We ran r²SCAN+D3(BJ) on GeTeSe (P2₁/c, #14) and found that its average electron effective mass is 0.67 m₀.
When Zn₂Ge₃O₈ (C2/m, #12) is calculated with r²SCAN, the average electron effective mass is 0.29 m₀.
We ran rVV10 on a freestanding sheet of Re₂SSeTe₂ (P1̄, #2) (2 layers thick) and found that its average electron effective mass is 1.54 m₀.
We ran GGA-PBEsol on a sheet of HfZr3S8 (P2/m) (1 layer) (remark: doubtful) and found that its average electron effective mass is 0.48 m₀.
When GaAl2PSb2 (Imm2) is calculated with GGA-PBEsol, the average electron effective mass is 0.18 m₀.
When the lanthanum yttrium scandium oxide La₄YSc₃O₁₂ (P1̄, #2) is calculated with GGA-PBEsol, the average electron effective mass is 1.39 m₀.
When strontium nickelate (P6₃mc, #186) is calculated with r²SCAN, the average electron effective mass is 1.59 m₀.
When Rb₂MgCl₂I₂ (I4/mmm, #139) is calculated with GGA-PBEsol, the average electron effective mass is 0.39 m₀.
We ran r²SCAN on pyrite platinum dinitride and found that its average electron effective mass is 0.60 m₀.
When In4Se3S (P1) is calculated with LDA, the average electron effective mass is 0.23 m₀.
We ran rVV10 on a sheet of YPSe4 (P-1) (2 layers) and found that its average electron effective mass is 0.75 m₀.
When Tl2Pb2Se3 (C2/m) is calculated with GAM, the average electron effective mass is 0.19 m₀.
When the tungsten molybdenum sulfide WMo₄S₁₀ (Cm, #8) is calculated with HSE06+D3(BJ) (remark: doubtful), the average electron effective mass is 0.56 m₀.
When TiAuAl intermetallic (F4̄3m, #216) is calculated with GGA-PBEsol, the average electron effective mass is 0.60 m₀.
When lutetium digermanate (C2/m, #12) is calculated with vdW-DF2, the average electron effective mass is 0.40 m₀.
We ran r²SCAN on a freestanding sheet of HfSTe and found that its average electron effective mass is 0.70 m₀.
We ran SG4 on LiTlZnSe2 (C2/m) and found that its average electron effective mass is 0.28 m₀.
When a freestanding sheet of indium gallium selenide InGa₃Se₄ (P2/m, #10) (2 layers thick) is calculated with HSE06+D3, the average electron effective mass is 0.16 m₀.
We ran WC on Pb₇S₅Se₂ (P1̄, #2) (remark: doubtful) and found that its average electron effective mass is 0.13 m₀.
We ran r²SCAN on the strontium palladium oxide SrPdO₃ (Cmcm, #63) (remark: doubtful) and found that its average electron effective mass is 1.32 m₀.
We ran r²SCAN on the gold vanadium selenide Au₃VSe₄ (P4̄3m, #215) and found that its average electron effective mass is 1.68 m₀.
When GaAl2As3 (Pmn21) is calculated with GGA-PBEsol (remark: doubtful), the average electron effective mass is 0.13 m₀.
We ran rev-vdW-DF2 on a freestanding sheet of Po₂Bi₂S (R3̄m, #166) (layer number N = 1) and found that its average electron effective mass is 0.06 m₀.
We ran HSE on the magnesium copper arsenide MgCuAs (P6₃mc, #186) and found that its average electron effective mass is 0.03 m₀.
When BeZn₃SeTe₃ (Cm, #8) is calculated with GGA-PBEsol, the average electron effective mass is 0.15 m₀.
When MgZnSe2 (Pmn21) is calculated with HSE, the average electron effective mass is 0.17 m₀.
When the zinc manganese niobium oxide Zn₂MnNbO₆ (P1, #1) is calculated with r²SCAN (remark: doubtful), the average electron effective mass is 1.06 m₀.
We ran GGA-PBEsol on Rb₂ZrCl₄Br₂ (C2/m, #12) (remark: doubtful) and found that its average electron effective mass is 1.72 m₀.
When HfZr₂TiS₄O₄ (C2, #5) is calculated with rMS-RPBEl (remark: doubtful), the average electron effective mass is 0.61 m₀.
We ran GGA-PBEsol on the yttrium copper selenide YCuSe₂ (P2/m, #10) and found that its average electron effective mass is 0.27 m₀.
We ran r²SCAN on Zr₂Pt₂AlBi intermetallic (I4̄2d, #122) and found that its average electron effective mass is 0.76 m₀.
We ran GGA-PBEsol on Cu₃AgHg₂Si₂S₈ (P1, #1) and found that its average electron effective mass is 0.14 m₀.